We ran WC on Ca2MgNi2 (#71) and found that its DOS near E_F (about ±0.2 eV) is 0.491 states/eV per atom.
We ran PBEsol on CdIn4Sb4S (#160) and found that its shear modulus (VRH average) is 19.55 GPa, its modulus of elasticity (Hill average) is 51.06 GPa, its elastic constant C11 is 74.28 GPa, its elastic constant C12 is 31.02 GPa, its elastic constant C13 is 26.13 GPa and its elastic constant C33 is 79.22 GPa.
We ran PBEsol on Co3NiCu2 (#187) (remark: without LO-TO splitting) and found that its highest Γ-point phonon frequency is 300 cm^-1.
We ran TASK on the (0 0 1) surface of barium hexafluorostannate (#225) (13.6-Å-thick slab) and found that its calculated lowest direct band-gap energy E_dir is 7.750 eV.
We ran BEEF-vdW on the (1 0 1) surface of Sr2YCu3O6 (#123) (7.1-Å-thick slab) (remark: doubtful: it includes the strain energy of another functional's geometry) and found that its E_surf is 0.75 J/m2.
We ran LDA on IrCoPbO6 (#162) and found that its DOS near E_F (about ±0.4 eV) is 0.696 states/eV per atom, its electron spin polarization in an energy window around E_F is -12.75 % and its largest single-site spin moment (m_max) is 0.378 μB.
We ran HSE06 on the (1 0 0) surface of Ba2Sc2Sb2P (#139) (7.4-Å-thick slab) and found that its calculated electronic band gap is 0.00 eV.
We ran r2SCAN on the (001) surface of Sc6AlN7 (C2/m) (13.8 Å film) and found that its E_surf is 2.00 J/m2.
We ran r2SCAN on the (1 0 1) surface of MnCo4Al5 (#123) (11.1-Å-thick slab) (remark: doubtful) and found that its magnetization M is 0.48 Bohr magnetons per atom.
We ran r²SCAN+D3(BJ)-ATM+SOC on a neutral Nb-on-Ru antisite defect (Nb_Ru) (8-fold site) in Nb2Ru3Al (#123) (24-atom supercell) and found that its DOS near E_F (about ±0.4 eV) is 0.450 states/eV per atom.
When Sb substituting for Cd in Ag2CdSiS4 (Pmn21) (1 in 4) is calculated with r2SCAN, the substitutional energy is 2.43 eV.
We ran MACE-MPA-0 (machine-learned potential) on the (1 0 0) surface of MnNi5 (#65) (5.2-Å-thick slab) and found that its E_surf is 2.48 J/m2.
We ran r2SCAN on the (1 0 0) surface of LaRhPdSi2 (#119) (4.1-Å-thick slab) and found that its E_vac − E_F is 3.85 eV.
We ran PBEsol on a Sb substitutional on Se (Sb_Se) in wurtzite magnesium selenide (#186) (1 in every 24 substituted) and found that its total spin magnetic moment of the cell is 1 μB and its largest single-site spin moment (m_max) is 0.320 μB.
We ran PBEsol on the (10-10) surface of Mg3La3IrPd2 (#189) (13.0-Å-thick slab) and found that its E_surf is 1.03 J/m2.
When Zn2Sn2PBiSb2 (#5) is calculated with PBEsol, the ρ is 6.046 g/cm^3, the avg. NN distance r_NN is 2.517 angstrom, the unit cell dimension a is 13.72 angstrom, the b-axis lattice constant is 6.167 angstrom, the unit-cell parameter c is 6.171 angstrom and the angle β between the conventional lattice vectors a and c is 116.4 °.
When P substituting for S in Pu2O2S (P-3m1) (1 in 6) is calculated with PBEsol, the unit cell dimension a is 3.808 angstrom, the unit-cell parameter c is 6.535 angstrom, the average distance from the impurity site to the 6 nearest atoms is 2.821 angstrom and the volume change per atom is -0.262 %.
When a neutral Ti-on-Pt antisite (site 1 of 2) in TiPt3Se8 (P-3m1) (36-atom cell) is calculated with HSE06+D3(BJ) (remark: doubtful: the average over energy may be far from the value at the Fermi level itself, and can even change the other way), the DOS near E_F (about ±0.4 eV) is 0.144 states/eV per atom.
We ran HSE06 on La2Y2Zn3Ga (#160) and found that its DOS near E_F (about ±0.4 eV) is 0.719 states/eV per atom, its shear modulus (VRH average) is 34.49 GPa, its modulus of elasticity (Hill average) is 85.58 GPa, its frequency of the highest optical mode at Γ in the computed cell is 142.3 cm^-1, its polycrystalline Poisson's ratio ν (Hill average) is 0.241 and its polycrystalline longitudinal elastic wave velocity v_l is 4.121 km/s.
When Y3Sc2GaN6 (#8) is calculated with vdW-DF2, the calculated largest energy gap near the Fermi level is 0.865 eV and the calculated HOMO-LUMO energy gap ΔE_HL is 0.865 eV.
When the (0 0 1) surface of scheelite-type RbO4I (6.5-Å-thick slab) is calculated with SCAN, the ionisation energy is 8.01 eV.
We ran PBEsol on RhGa4Al (#140) and found that its formation energy per atom is -0.38 eV/atom.
When a neutral vacant In site (Va_In) (next to 4 Sb) in In3Ga3PSb5 (#25) (24-atom supercell) is calculated with r2SCAN, the average outward relaxation of the first-neighbor shell around the defect is -0.387 angstrom and the largest displacement of a host atom is 0.407 angstrom.
We ran r²SCAN+SOC on a neutral Mg-on-Pd antisite defect (Mg_Pd) (site 1 of 4) in Mg2Pd9Au (#123) (24-atom supercell) and found that its DOS near E_F (about ±0.4 eV) is 0.721 states/eV per atom.